L21 Co2FeIn; revPBE; Fermi velocity averaged over the Fermi surface: 4.686 10⁵ m/s; largest atomic spin magnetic moment: 2.849 Bohr magnetons
TiMoN2 [P-3m1]; DFT-r2SCAN; Fermi velocity averaged over the Fermi surface: 3.626 10⁵ m/s
body-centered cubic Au; SCAN; Fermi velocity averaged over the Fermi surface: 14.53 10⁵ m/s
SiGe [P63/mmc]; AM05; Fermi velocity averaged over the Fermi surface: 11.65 10⁵ m/s; energy difference ΔE with respect to the P3m1 phase: 241.5 meV atom⁻¹
moncheite (PtTe2), +1% equibiaxial strain in (10-10); PBE+D3(BJ) (remark: doubtful); Fermi velocity averaged over the Fermi surface: 5.362 10⁵ m/s
TaRuP2 [Pmm2], on the lattice of TaNbP2; DFT (LDA) (remark: doubtful); Fermi velocity averaged over the Fermi surface: 3.292 10⁵ m/s
B2 AuMg [Pm-3m]; LDA (VWN) (remark: doubtful); Fermi velocity averaged over the Fermi surface: 13.47 10⁵ m/s
SrPd [Cmcm]; DFT-r2SCAN; Fermi velocity averaged over the Fermi surface: 3.373 10⁵ m/s
alpha-Zr [P63/mmc]; DFT-r2SCAN (remark: doubtful); Fermi velocity averaged over the Fermi surface: 3.384 10⁵ m/s
BiSe3 [P4/mmm], on the lattice of AuSe3; DFT (LDA) (remark: doubtful); Fermi velocity averaged over the Fermi surface: 11.71 10⁵ m/s
IrRhCo2 [P3m1]; DFT-PBE; Fermi velocity averaged over the Fermi surface: 3.515 10⁵ m/s; spin polarisation of the electronic states near the Fermi level: 3.36 %; largest atomic spin magnetic moment: 1.733 Bohr magnetons
CsCl-type RhMg [Pm-3m]; DFT-PBE (remark: doubtful); Fermi velocity averaged over the Fermi surface: 4.689 10⁵ m/s
IrAl3 [R-3m], -0.8% [1-100] uniaxial strain; DFT-r2SCAN (remark: doubtful); Fermi velocity averaged over the Fermi surface: 6.757 10⁵ m/s
PdSe [P63/mmc], +1% [0001] uniaxial strain; DFT-PBE; Fermi velocity averaged over the Fermi surface: 4.354 10⁵ m/s; total energy per atom referenced to zero strain: 0.541 meV atom⁻¹; axial stress under uniaxial loading (tensile positive): 0.912 GPa
hcp Rh; revPBE (remark: doubtful); Fermi velocity averaged over the Fermi surface: 3.659 10⁵ m/s
CdTe [P63/mmc]; DFT-PBE; Fermi velocity averaged over the Fermi surface: 4.543 10⁵ m/s; Hill shear modulus: 7.47 GPa; E_VRH: 21.25 GPa; E − EWZ: 199.1 meV atom⁻¹; VRH Poisson's ratio: 0.423; polycrystalline longitudinal sound velocity: 2.861 km/s; vs experiment: CdTe (F-43m): shear modulus 14.2 GPa, Young's modulus 36.5 GPa (polycrystal, 298 K, hot-pressed Irtran); CdTe (zincblende, F-43m): Poisson's ratio 0.41, longitudinal speed of sound 3.35 km/s
TaAs2 [I4/mmm], on the lattice of WAs2; LDA (VWN)+SOC (remark: doubtful); Fermi velocity averaged over the Fermi surface: 4.719 10⁵ m/s
Ag [Fm-3m]; PBE+SOC; Fermi velocity averaged over the Fermi surface: 14.15 10⁵ m/s
AuCu3-type LaPd3, -2% equibiaxial strain in (001); DFT-PBEsol; Fermi velocity averaged over the Fermi surface: 7.298 10⁵ m/s; total energy per atom referenced to zero strain: 9.143 meV atom⁻¹; average of the two in-plane principal stresses (tension taken as positive): -4.256 GPa
delta-WN [P-6m2], +3% biaxial strain in the (0001) plane, other dimensions held; DFT-PBE; Fermi velocity averaged over the Fermi surface: 6.564 10⁵ m/s; total energy per atom referenced to zero strain: 42.17 meV atom⁻¹; average of the two in-plane principal stresses (tension taken as positive): 21.41 GPa
EuTe [Fm-3m]; r2SCAN+D4; Fermi velocity averaged over the Fermi surface: 1.708 10⁵ m/s; largest atomic spin magnetic moment: 6.545 Bohr magnetons; vs experiment: ordered moment 6.94 μB (NaCl type, for Eu, extrapolated to 0 K)
AgSbTeSe [R3m], keeping the AuSbTeSe lattice; DFT-PBEsol; Fermi velocity averaged over the Fermi surface: 6.135 10⁵ m/s
TiS [P63mc]; DFT-PBE; Fermi velocity averaged over the Fermi surface: 1.753 10⁵ m/s
HfZrCSe [R3m]; DFT-r2SCAN (remark: doubtful); Fermi velocity averaged over the Fermi surface: 5.553 10⁵ m/s